First-principles data

CuLi<sub>4</sub>Ni<sub>7</sub> (#6)
functional: r2SCAN
mean density of states in a window of roughly ±0.4 eV centred on E<sub>F</sub>: 0.784 states/eV per atom
spin polarization near E<sub>F</sub>: -55.00 %
largest on-site spin moment: 0.601 μ_B
mixing energy relative to Ni<sub>7</sub>Cu<sub>5</sub> and Ni<sub>7</sub>Li<sub>5</sub> in the Pmm2 structure: -13.17 meV per atom

Al8C3N4 (R-3m)
functional: HSEsol
mean density of states in a window of roughly ±0.4 eV centred on E<sub>F</sub>: 0.071 states/eV per atom

BaGa<sub>6</sub>Ir (#123), La-on-Ba substitution (LaBa), 1/4 substitution
functional: r2SCAN
mean density of states in a window of roughly ±0.4 eV centred on E<sub>F</sub>: 0.359 states/eV per atom

BCo<sub>6</sub>Zr<sub>2</sub> (#225)
functional: PBEsol
mean density of states in a window of roughly ±0.4 eV centred on E<sub>F</sub>: 0.841 states/eV per atom
spin polarization near E<sub>F</sub>: -20.64 %
largest on-site spin moment: 0.440 μ_B

TiFeNiAl (F-43m), neutral Ni vacancy, 32-atom cell
functional: LDA
mean density of states in a window of roughly ±0.4 eV centred on E<sub>F</sub>: 0.670 states/eV per atom
spin polarization near E<sub>F</sub>: 0.66 %
net magnetic moment of the simulation cell (spin only): 0.248 μ_B

HfMoRhZr (#216), Fe-on-Rh substitution (FeRh), 1/8 substitution
functional: HSE06
mean density of states in a window of roughly ±0.4 eV centred on E<sub>F</sub>: 0.453 states/eV per atom
spin polarization near E<sub>F</sub>: -4.16 %
net magnetic moment of the simulation cell (spin only): 3.742 μ_B
largest on-site spin moment: 3.521 μ_B

Te<sub>6</sub>Zr<sub>5</sub> (#164), Mg-on-Zr substitution (MgZr) (site 1 of 4), 1/15 substitution
functional: PBEsol
mean density of states in a window of roughly ±0.4 eV centred on E<sub>F</sub>: 0.663 states/eV per atom

AsLa<sub>8</sub>S<sub>3</sub>Se<sub>4</sub> (#166)
functional: optB88-vdW
mean density of states in a window of roughly ±0.4 eV centred on E<sub>F</sub>: 0.453 states/eV per atom

Co<sub>2</sub>Ta (#227), In-on-Co substitution (InCo), 1/16 substitution
functional: PBEsol
mean density of states in a window of roughly ±0.4 eV centred on E<sub>F</sub>: 1.351 states/eV per atom
spin polarization near E<sub>F</sub>: -0.82 %
largest on-site spin moment: 0.027 μ_B

BiHfMg (#139)
functional: HSE12
mean density of states in a window of roughly ±0.4 eV centred on E<sub>F</sub>: 0.333 states/eV per atom

La3Ga4Cl (I4/mcm), F substituting for Cl, 1 in 4
functional: PBEsol
mean density of states in a window of roughly ±0.4 eV centred on E<sub>F</sub>: 0.412 states/eV per atom

CeCo4B4-type B<sub>4</sub>Rh<sub>4</sub>Y, Al-on-B substitution (AlB), 1/16 substitution
functional: HSE06
mean density of states in a window of roughly ±0.4 eV centred on E<sub>F</sub>: 0.293 states/eV per atom

CuNiRu<sub>2</sub> (#10)
functional: HSE06
mean density of states in a window of roughly ±0.4 eV centred on E<sub>F</sub>: 0.846 states/eV per atom

antiperovskite Cr<sub>3</sub>NPt, B-on-N substitution (BN), 1/8 substitution
functional: HSE06
mean density of states in a window of roughly ±0.4 eV centred on E<sub>F</sub>: 0.446 states/eV per atom
spin polarization near E<sub>F</sub>: 31.84 %
largest on-site spin moment: 3.200 μ_B

Bi<sub>5</sub>S<sub>8</sub> (#216)
functional: r2SCAN+rVV10
remark: doubtful: the cell's symmetry or starting geometry may have kept it from a lower structure
mean density of states in a window of roughly ±0.4 eV centred on E<sub>F</sub>: 0.302 states/eV per atom

HfSi<sub>4</sub>Ti (#51), neutral interstitial H (H<sub>i</sub>), 48 atoms per supercell
functional: r2SCAN
mean density of states in a window of roughly ±0.4 eV centred on E<sub>F</sub>: 0.278 states/eV per atom

B1 CrN, Ir-on-Cr substitution (IrCr), 1/16 substitution
functional: PBEsol
remark: not the ground state
mean density of states in a window of roughly ±0.4 eV centred on E<sub>F</sub>: 0.950 states/eV per atom
spin polarization near E<sub>F</sub>: 50.81 %
net magnetic moment of the simulation cell (spin only): 29.47 μ_B
largest on-site spin moment: 1.784 μ_B

niggliite (PtSn), Ge-on-Sn substitution (GeSn), 6.25% Ge doping
functional: v2-sregTM
mean density of states in a window of roughly ±0.4 eV centred on E<sub>F</sub>: 0.356 states/eV per atom

Pd<sub>2</sub>Rh<sub>5</sub>Ru (#139)
functional: rev-vdW-DF2
mean density of states in a window of roughly ±0.4 eV centred on E<sub>F</sub>: 1.272 states/eV per atom

AsCu<sub>3</sub>S<sub>2</sub>Se<sub>2</sub> (#5), Sn-on-As substitution (SnAs), 1/4 substitution
functional: vdW-DF2
mean density of states in a window of roughly ±0.4 eV centred on E<sub>F</sub>: 0.609 states/eV per atom

N<sub>2</sub>PtY<sub>2</sub> (#139)
functional: rMS-RPBEl
mean density of states in a window of roughly ±0.4 eV centred on E<sub>F</sub>: 0.155 states/eV per atom

MoIrSi (Pnma), As substituting for Si, 1 in 8
functional: r2SCAN
mean density of states in a window of roughly ±0.4 eV centred on E<sub>F</sub>: 0.661 states/eV per atom

Au<sub>4</sub>Ti (#12)
functional: WC
remark: doubtful: the average over energy may be far from the value at the Fermi level itself, and can even change the other way
mean density of states in a window of roughly ±0.4 eV centred on E<sub>F</sub>: 0.729 states/eV per atom

AuIn<sub>3</sub>Pd<sub>5</sub> (#193)
functional: HSE06
mean density of states in a window of roughly ±0.4 eV centred on E<sub>F</sub>: 0.291 states/eV per atom